HSE06 hybrid DFT gives CuGd₃O₆(11̄0) in #2 (top layer O, then O and O, from the bulk band edges) an ionization potential of 6.80 eV.

r2SCAN+rVV10 predicts that vacancy-ordered double perovskite Cs₂TeBr₆(331) in #225 (top layer 2 Br (out of CsBr₃), then CsBr (out of CsBr₃) and Te, from the bulk band edges) has an ionization potential of 6.38 eV.

HSE06 hybrid DFT predicts that NbSr₆O₈(110) in #225 (top layer a half-occupied layer of Sr, then 2 O, from the bulk band edges) has an ionization potential of 3.13 eV.

r2SCAN meta-GGA predicts that CoMg₂H₅(100) in #129 (top layer 2 H, then Mg₂CoH, from the bulk band edges) has an ionization potential of 3.89 eV.

r2SCAN+rVV10 predicts that the (001) surface of ThSe2 in Pnma (ending in Se over Th, from the bulk band edges) has an ionization potential of 4.82 eV.

r2SCAN meta-GGA gives La₂O₂Te(103) in #139 (top layer O, then La₂Te, from the bulk band edges) an ionization potential of 4.20 eV.

r2SCAN meta-GGA gives Sc₄Ba₃O₉(022̄7) in #166 (top layer Sc4Ba3O9, then Sc4Ba3O9, from the bulk band edges) an ionization potential of 4.56 eV.

r2SCAN meta-GGA gives BaRe₂O₈·H₂O(001) in #2 (top layer O, then O, O and Re, from the bulk band edges) an ionization potential of 7.80 eV.

HSE06 hybrid DFT predicts that Ca₃Ge₂P₄(100) in #14 (top layer Ca (out of CaGe), then a half-occupied layer of P, Ge, 2 Ca, Ge (out of CaGe) and P, from the bulk band edges) has an ionization potential of 2.18 eV.

HSE06 hybrid DFT predicts that Ge₃F₈(102̄) in #14 (top layer GeF, then F, from the bulk band edges) has an ionization potential of 8.08 eV.

r2SCAN meta-GGA gives the (100) surface of pyrite-type ZnSe2 in Pa-3 (ending in Se over Zn, from the bulk band edges) an ionization potential of 5.05 eV.

r2SCAN meta-GGA gives the (10-10) surface of MgZn7O8 in P3m1 (ending in Zn2O2 over Zn2O2 and Zn2O2, from the bulk band edges) an ionization potential of 6.33 eV.

HSE06 hybrid DFT gives In₇Se₁₀(112̄0) in #155 (top layer 2 Se, then 2 In, from the bulk band edges) an ionization potential of 6.64 eV.

HSE06 hybrid DFT gives ordered CdTe₀.₂₅Se₀.₇₅(010) in #25 (top layer CdSe, then CdSe and CdTe, from the bulk band edges) an ionization potential of 5.97 eV.

HSE06 hybrid DFT gives Cd₂Ge₂As₃P(111̄) in #5 (top layer CdAs, then Ge, from the bulk band edges) an ionization potential of 5.15 eV.

HSE06 hybrid DFT predicts that TiCaF₆(111) in #225 (top layer a half-occupied layer of Ca, then 3 F, from the bulk band edges) has an ionization potential of 11.78 eV.

HSE06 hybrid DFT gives LaAsS₃(010) in #33 (top layer S, then 2 S, from the bulk band edges) an ionization potential of 6.03 eV.

r2SCAN meta-GGA gives the (01-11) surface of Ba5V5O14 in P-3m1 (ending in Ba over O, from the bulk band edges) an ionization potential of 2.02 eV.

HSE06 hybrid DFT gives Sn₅SrBa₄O₁₅(001) in #123 (top layer SnO₂, then SrO, from the bulk band edges) an ionization potential of 6.21 eV.

HSE06 hybrid DFT gives NbSr₃NaO₆(011̄2) in #167 (top layer a half-occupied layer of NaSr, then O, from the bulk band edges) an ionization potential of 3.88 eV.

HSE06 hybrid DFT gives MoNbCa₂O₆(100) in #12 (top layer Ca₂O₂, then 2 O, from the bulk band edges) an ionization potential of 2.81 eV.

HSE06 hybrid DFT gives BaPF₇(011̄) in #2 (top layer F, then F, F and P, from the bulk band edges) an ionization potential of 10.66 eV.

r2SCAN meta-GGA gives the (010) surface of SrBeF4 in P21/c (ending in SrF over F, from the bulk band edges) an ionization potential of 7.89 eV.

HSE06 hybrid DFT predicts that the (0001) surface of calcite CaCO3 in R-3c (ending in half a plane of Ca over CO3, from the bulk band edges) has an ionization potential of 6.71 eV.